DFT results

zinc-blende GaAs (F-43m), vacancy of Ga, charge 0, spin 3/2, about C3v symmetry, nucleus: As with 3 Ga at 2.45 to 2.46 Å, 3.85 Å from the atom with the most spin, mean of 3 alike | HSE (remark: the isotropic part lacks core polarization; in a test radical the isotropic part was over 25% off the all-electron value) | arsenic-75 hyperfine tensor eigenvalue with the smallest absolute value 91.2 MHz | ⁷⁵As A-tensor principal value (second largest in magnitude) 92.9 MHz | largest-magnitude principal value of the ⁷⁵As hyperfine tensor 225 MHz